{"compound": "free-standing (112) slab of tetragonal (P42/nmc) Hf₀.₅Zr₀.₅O₂ with 8 cation layers", "system": "indexed on a 3.6 × 3.6 × 5.2 Å cell, Hf and Zr in alternate planes, with 1 × (O added as a peroxide) on each face per 37 Å² cell", "method": "HSE06 on r2SCAN+rVV10 geometries", "remark": "this method missed its lab check; the k-mesh can miss a band edge", "IE from the bulk valence band edge (two-face mean) [eV]": 8.30}
{"compound": "isolated slab with 6 metal-atom layers built from bulk P21/c HfO₂ in the (001) orientation", "system": "with 3 H2O taken up on each face per 26 Å² cell", "method": "r2SCAN+rVV10", "remark": "not checked against measurements; some molecules are loosely bound and turn easily; sensitive to the arrangement of H; the k-mesh can miss a band edge", "VBM depth below the mean vacuum level of the two faces [eV]": 7.08, "average electron affinity (EA) of the top and bottom surfaces [eV]": 2.40, "calculated band gap E_g (counting any surface states) [eV]": 4.67}
{"compound": "free-standing (110) slab of tetragonal (P42/nmc) ZrO₂ with 6 cation layers", "system": "indexed on a 3.6 × 3.6 × 5.2 Å cell, with 2 H2O taken up on each face per 26 Å² cell", "method": "HSE06 on r2SCAN+rVV10 geometries", "remark": "this method missed its lab check; sensitive to the arrangement of H; the k-mesh can miss a band edge", "IE from the bulk valence band edge (two-face mean) [eV]": 6.81}
{"compound": "a free-standing (11-20) film of 7 cation layers cut from α (corundum, R-3c) Ga2O3", "system": "indexed on a 5.0 × 5.0 × 13.4 Å cell, bare", "method": "one-shot HSE06 on r2SCAN+rVV10 orbitals and geometries", "remark": "not checked against measurements; the k-mesh can miss a band edge", "VBM depth below the mean vacuum level of the two faces [eV]": 8.27, "average electron affinity (EA) of the top and bottom surfaces [eV]": 4.68, "calculated band gap E_g (counting any surface states) [eV]": 3.59}